DFT results

[DFT (r2SCAN)] SnGeO4 (Cm): volumetric mass density = 5.690 g/cc, mean nearest-neighbor separation = 1.865 Å, length of lattice vector a = 12.22 Å, unit-cell edge length b = 3.845 Å, lattice constant c = 6.606 Å, conventional unit-cell parameter β = 106.3 deg
[DFT (r2SCAN)] calcium hafnium telluride (Ca3Hf2Te7) (I4/mmm): volumetric mass density = 5.563 g/cc, mean nearest-neighbor separation = 2.914 Å, length of lattice vector a = 5.566 Å, lattice constant c = 26.41 Å, mean distance between the tellurium site and the 2 closest atoms = 2.869 Å